First-principles data

BaAuSn [P63/mmc] by DFT-LDA => density of states within about 0.2 eV of the Fermi level 1.052 states/eV per atom
VW<sub>2</sub>C<sub>2</sub>N [Amm2, orthorhombic] by vdW-DF-cx => density of states within about 0.2 eV of the Fermi level 0.146 states/eV per atom